Calculated properties

[DFT (r2SCAN)] Co3SbTe2 (Cmcm): D_calc = 8.31 g/cm³, energy relative to competing phases = 108 meV atom⁻¹, cohesive energy Ec = 3.57 eV per atom, density of states at the Fermi energy = 0.43 per eV per atom
[DFT (r2SCAN)] CeHfO4 (C2/c): D_calc = 8.29 g/cm³, cohesive energy Ec = 7.32 eV per atom